Simulation summary

compound & case & method & remark & E$_{bind}$(F) referenced to F interstitial 8.4 Å deep in Si$_{0.5}$Ge$_{0.5}$, E$_F$ at valence-band maximum of Si$_{0.5}$Ge$_{0.5}$, positive for binding [eV] & F binding energy, interstitial reference 8.4 Å into the Si$_{0.5}$Ge$_{0.5}$ (positive = bound), E$_F$ at the Si$_{0.5}$Ge$_{0.5}$ midgap [eV] & energy gained by moving F from an interstitial site 8.4 Å into Si$_{0.5}$Ge$_{0.5}$ to the bound site, E$_F$ at the conduction-band edge of Si$_{0.5}$Ge$_{0.5}$ [eV] \\
\hline
Si dangling bond (backed by two Si and one Ge) with added F near the interface of SiO2 on Si0.5Ge0.5(001) strained to Si & 0.8 Å into the Si0.5Ge0.5 from interface 2 & HSE06 & one site in one model; the site was built around H, so may be tight; a lower structure may be missing; not checked against measurements & 2.65 & 3.00 & 2.31 \\